compound  space group  system  theory  result
Al4 Co1 Cu2  R-3m, rhombohedral  (11-20) surface, thickness t = 6.9 Å  DFT (LDA)  density of states within about 0.2 eV of the Fermi energy 0.673 states/eV per atom; largest on-site spin moment 0.007 μ_B
Pt1 Si2 Ti1  Pmn2_1, orthorhombic  (100) surface, thickness t = 10.0 Å  r²SCAN+SOC  density of states within about 0.2 eV of the Fermi energy 0.448 states/eV per atom